Computed values

rev-vdW-DF2 predicts that SnBiS (C2/m) (at 3 GPa) has a near-Fermi-level density of states (DOS, window half-width ≈ 0.2 eV) of 0.237 states/eV per atom. WC predicts that Bi1 La1 Lu1 P1 (R3m, no. 160) has a near-Fermi-level density of states (DOS, window half-width ≈ 0.2 eV) of 0.220 states/eV per atom and a Fermi-surface average of vF of 5.562 10⁵ m/s. rev-vdW-DF2 predicts that Hf1 S4 Se2 Ti2 (Cm, no. 8) (P = 2 GPa) has a near-Fermi-level density of states (DOS, window half-width ≈ 0.2 eV) of 0.189 states/eV per atom. HSE12s gives Cu1 Pd1 Sr1 Zn1 (R3m, no. 160) a near-Fermi-level density of states (DOS, window half-width ≈ 0.2 eV) of 0.355 states/eV per atom and a Fermi-surface average of vF of 7.858 10⁵ m/s.